| crystal | space group | case | functional | remark | result |
|---|---|---|---|---|---|
| WC | P6̄m2 | sulfur hopping between interstitial positions, S replacing C at rest, the C atom expelled, fastest in-plane direction of (001), 1 bar H₂S + 1 bar H₂, ideal dilute solution, no compound phase | r2SCAN + harmonic transition-state theory | not checked against measurements; the small cell strains the saddle, raising its energy; a lower path may have been missed | log₁₀[Φ/(atoms m⁻¹ s⁻¹)] at 100 °C -120.9; log₁₀[Φ/(atoms m⁻¹ s⁻¹)] at 400 °C -58.3; log₁₀[Φ/(atoms m⁻¹ s⁻¹)] at 800 °C -29.1 |
| bare (101) surface of anatase TiO₂ | - | C atom (in C3H9Si; bonded to 3 H and Si; one of 3 alike) of the adsorbed product of the step SiMe3(NMe2) → SiMe3* + NMe2*, surface concentration Γ = 0.86 nm⁻² | r2SCAN ΔSCF on r2SCAN+rVV10 geometries | not checked against measurements; the product may have lower forms | C 1s BE shift referenced to C attached to 3 H and one Si in TMSDMA vapor -0.11 eV |